Simulation summary

Compound & Symmetry & System & Theory & Result \\
\hline
Cd7Se3Te4 & R3m & - & DFT-r2SCAN & frequency of the lowest Γ-point optical mode (negative values denote imaginary frequencies) 17.05 cm⁻¹ \\
TaCs3O2S2 & Imm2 & at 1 GPa & DFT-r2SCAN & frequency of the lowest Γ-point optical mode (negative values denote imaginary frequencies) -72.53 cm⁻¹; average electronic part of the relative permittivity 3.058; zero-frequency electronic refractive index (directional average) 1.749 \\
Ga2Se2S & Cm & - & MACE-MPA-0+D3(BJ) (machine-learned potential) & frequency of the lowest Γ-point optical mode (negative values denote imaginary frequencies) 27.88 cm⁻¹ \\
CsLaMo2O8 & P-3m1 & - & DFT-PBEsol & frequency of the lowest Γ-point optical mode (negative values denote imaginary frequencies) 26.25 cm⁻¹; average electronic part of the relative permittivity 2.950; zero-frequency electronic refractive index (directional average) 1.718; birefringence (n_e − n_o) -0.069 \\
ZrGa2ZnN4 & I-4 & - & SevenNet-0+D3(BJ) (machine-learned potential) & frequency of the lowest Γ-point optical mode (negative values denote imaginary frequencies) 156.6 cm⁻¹ \\
SnPdY2 & Amm2 & - & MACE-MPA-0 (machine-learned potential) & frequency of the lowest Γ-point optical mode (negative values denote imaginary frequencies) 71.13 cm⁻¹ \\
ZnO & P63mc & - & DFT-r2SCAN & frequency of the lowest Γ-point optical mode (negative values denote imaginary frequencies) 30.58 cm⁻¹ \\
TiRh3 & Pm-3m & -3% uniaxial strain along [111] & PET-MAD-S 1.6 (machine-learned potential) & frequency of the lowest Γ-point optical mode (negative values denote imaginary frequencies) 161.1 cm⁻¹ \\